Hf3ZrSe6Te2 in P2/m; r2SCAN+D3(BJ); density of states within about 0.4 eV of the Fermi energy 0.129 states/eV per atom
Fe2Co in P-6m2; HSE06; density of states within about 0.4 eV of the Fermi energy 0.896 states/eV per atom
L12 Pt3Sn in Pm-3m, Cu on the Sn site, 1 out of 8; r2SCAN+SOC; density of states within about 0.4 eV of the Fermi energy 0.453 states/eV per atom
LaRhAl5 in P4/mmm, Hg substituting for Al (3-fold site), 1 in 20; PBEsol; density of states within about 0.4 eV of the Fermi energy 0.308 states/eV per atom